formula & space group & case & functional & remark & result \\
\hline
clean (010)-oriented NiSi surface (Pnma convention, b shorter than a and c) & - & C atom (bonded to H, 2 C and Ru; one of 5 alike) of intact adsorbed RuCp2, coverage 0.89 per nm² & r2SCAN on r2SCAN+rVV10 geometries & the thin slab distorts; the surface is metastable, as it has a lower form; partly dissociated, with a bond stretched by over 18% & Bader charge of C (ground state) -0.07 e; Bader charge of C (with the core hole, counting its charge) -1.23 e; adsorbate's gain of Bader electrons with the core hole (which overstates the charge transfer) 0.77; range of the initial-state C 1s shifts over the like atoms (highest less lowest) 0.18 eV \\
S adsorbed on clean Ir(100), coverage 3.4 nm⁻² & - & reaction S(g) → S(surface), 1.18 nm² cell & r2SCAN+rVV10 & this method missed its lab check & mean reaction energy (from zero up to this coverage) -6.28 eV \\
Al(OH)$_{2}$(H$_{2}$O)-OSi(OH)$_{3}$ (cluster model of aluminum silicate) undergoing acid hydrolysis of its Al-O bond by H$_{3}$O⁺ in water & - & 3 further explicit waters, etchant at 1 mol/L, hydrolysis & ωB97M-V/C-PCM//B3LYP-D4 & this method missed its lab check; includes the metal's uptake of water; the metal may hold too few waters; forms with a further bridge, which can be much lower, were left out & Gibbs energy of the reactant complex relative to the separated reactants (25 °C) -38.5 kJ/mol; Gibbs energy of the product complex relative to the separated reactants (25 °C) -4.0 kJ/mol \\
Pd$_{2}$In & Pnma & (111) top surface, current along [1-10], single crystal with fully diffuse surfaces & r2SCAN + a Boltzmann size-effect model & not checked against measurements; its bulk resistivity comes from a calculation that missed its lab check & thin-film resistivity at 295 K (5 nm thick) 38.9 μΩ cm; thin-film resistivity at 295 K (10 nm thick) 28.9 μΩ cm; thin-film resistivity at 295 K (20 nm thick) 23.4 μΩ cm \\